DFT results

Calculations on an In atom (bonded to 5 O; 4.00 Å from the defect) at an O vacancy (charge 0; the missing O was bonded to 3 In and 1 Zn; nearest metals Zn at 1.8 Å, In at 1.8 Å, In at 2.5 Å, In at 2.7 Å and Zn at 3.8 Å) in amorphous In-Zn oxide (In:Zn = 2:1) with LAK on r2SCAN geometries (remark: such values missed their lab check, which had only other elements; a learned potential made the glass) yield a quadrupole coupling C_Q of ¹¹⁵In of 374 MHz.

With LAK on r2SCAN geometries, we obtain for an In atom (bonded to 6 O; to 5 O without the defect; 3.42 Å from the defect) at an O vacancy holding two H (charge +2; as one H on metal and a hydroxyl; the missing O was bonded to 3 In; nearest metals In at 2.2 Å, In at 2.3 Å, In at 2.4 Å, In at 3.2 Å and In at 3.2 Å) in amorphous In2O3 (remark: such values missed their lab check, which had only other elements; a learned potential made the glass) a quadrupole coupling C_Q of ¹¹⁵In of 284 MHz.

With LAK on r2SCAN geometries, we obtain for an In atom (bonded to 6 O; 3.60 Å from the defect) at an O vacancy (charge +2; the missing O was bonded to 4 In; nearest metals In at 2.2 Å, In at 2.5 Å, In at 2.5 Å, In at 2.6 Å and In at 3.1 Å) in amorphous oxide with a metal composition of In:Ga:Zn = 4:1:1 (remark: such values missed their lab check, which had only other elements; a learned potential made the glass; the sign means little, as η is near 1) a quadrupole coupling C_Q of ¹¹⁵In of -139 MHz.

With HSE06 on r2SCAN geometries, we obtain for an In atom (bonded to 5 O; to 6 O without the defect; 2.51 Å from the defect) at an O vacancy holding two H (charge 0; as two H on metals; the missing O was bonded to 2 In and 1 Zn; nearest metals Zn at 2.0 Å, In at 2.2 Å, In at 2.5 Å, Zn at 2.7 Å and In at 3.5 Å) in a-InZnO (In:Zn = 5:1) (remark: such values missed their lab check, which had only other elements; a learned potential made the glass; includes a lasting rearrangement of the glass) a quadrupole coupling C_Q of ¹¹⁵In of -279 MHz.